formula  symmetry  case  theory  remark  result
cubic gallium monoarsenide  -  chlorine atom occupying an arsenic lattice site, defect charge of 0  r2SCAN  such values missed their lab check, which had only other elements; one k-point can split like atoms by about 0.3 eV  Ga 2p ΔBE (initial state, defective minus perfect crystal, 2-atom average at 2.4 Å from the defect center) 0.44 eV; Ga 2p ΔBE (initial state, defective minus perfect crystal, 2-atom average at 3.0 Å from the defect center) 0.20 eV; Ga 2p ΔBE (initial state, defective minus perfect crystal, 2-atom average at 3.9 Å from the defect center) 0.07 eV; defect-induced change in the 2p binding energy of one gallium atom 4.4 Å from the center of the defect (initial-state model, relative to the perfect crystal) 0.03 eV
wurtzite gallium mononitride  P6_3mc  defect pair of an aluminum atom occupying a gallium lattice site and a fluorine interstitial defect, defect charge of +1  r2SCAN  such values missed their lab check, which had only other elements  defect-induced change in the 2p binding energy of one gallium atom 3.0 Å from the center of the defect (initial-state model, relative to the perfect crystal) 0.36 eV; defect-induced change in the 2p binding energy of one gallium atom 3.2 Å from the center of the defect (initial-state model, relative to the perfect crystal) 0.64 eV; Ga 2p ΔBE (initial state, defective minus perfect crystal, 2-atom average at 3.3 Å from the defect center) 0.58 eV; defect-induced change in the 2p binding energy of one gallium atom 3.4 Å from the center of the defect (initial-state model, relative to the perfect crystal) 0.34 eV; Ga 2p ΔBE (initial state, defective minus perfect crystal, 2-atom average at 3.5 Å from the defect center) 0.43 eV; defect-induced change in the 2p binding energy of one gallium atom 5.3 Å from the center of the defect (initial-state model, relative to the perfect crystal) 0.47 eV
β-gallium sesquioxide  -  defect pair of a tin atom occupying a gallium lattice site and a missing gallium atom, q = -2, 4-fold coordinated Ga site, host Ga–O bond lengths 1.84–1.87 Å  r2SCAN  such values missed their lab check, which had only other elements  Ga 2p ΔBE (initial state, defective minus perfect crystal, 4-atom average at 2.9 Å from the defect center) -0.58 eV; Ga 2p ΔBE (initial state, defective minus perfect crystal, 3-atom average at 3.4 Å from the defect center) -0.55 eV; Ga 2p ΔBE (initial state, defective minus perfect crystal, 2-atom average at 5.0 Å from the defect center) -0.86 eV
indium gallium zinc oxide  P2/m  defect pair of a tin atom occupying a gallium lattice site and a missing zinc atom, net charge -1, row-wise ordering of Ga and Zn atoms  r2SCAN  such values missed their lab check, which had only other elements  gallium 2p initial-state core-level shift (CLS) in binding energy with respect to the pristine crystal, for the one atom with the lower value among 2 inequivalent types 2.8 Å from the center of the defect -0.59 eV; Ga 2p BE shift vs. defect-free bulk in the initial-state approximation (single atom 2.8 Å from the defect centre, higher-valued of 2 environments at this distance) -0.24 eV; zinc 2p initial-state core-level shift (CLS) in binding energy with respect to the pristine crystal, for the one atom with the lower value among 2 inequivalent types 2.8 Å from the center of the defect -0.54 eV; Zn 2p BE shift vs. defect-free bulk in the initial-state approximation (single atom 2.8 Å from the defect centre, higher-valued of 2 environments at this distance) -0.22 eV; defect-induced change in the 2p binding energy of one gallium atom 3.6 Å from the center of the defect (initial-state model, relative to the perfect crystal) -0.49 eV; defect-induced change in the 2p binding energy of one gallium atom 3.7 Å from the center of the defect (initial-state model, relative to the perfect crystal) -0.51 eV